Calculations on the step along [011] on the (100) surface of Cu (space group Fm-3m) (unreconstructed, one layer high) with LDA on rescaled PBEsol geometries (remark: not checked against measurements; fitted to a few narrow terraces) yield a step-step repulsion strength A (energy per length A/w² at step spacing w) of 163 meV Å. Calculations on the open ledge with line direction [11-2] on the (111)-oriented surface of cubic Ir (space group Fm-3m, #225) (1 ML high, unreconstructed) with DFT (PBEsol) (remark: not checked against measurements; not resolved from the numerical error) yield a step-step repulsion strength A (energy per length A/w² at step spacing w) of 536 meV Å. Calculations on the open ledge with line direction [11-2] on the (111)-oriented surface of cubic Al (space group Fm-3m, #225) (1 ML high, unreconstructed) with LDA on rescaled PBEsol geometries (remark: not checked against measurements; not resolved from the numerical error) yield a step-step repulsion strength A (energy per length A/w² at step spacing w) of 37 meV Å. With LDA on rescaled PBEsol geometries, we obtain for the open ledge with line direction [1-100] on the (0001)-oriented surface of hexagonal Ru (space group P63/mmc, #194) (1 ML high, unreconstructed) (remark: not checked against measurements; not resolved from the numerical error) a step-step repulsion strength A (energy per length A/w² at step spacing w) of 198 meV Å.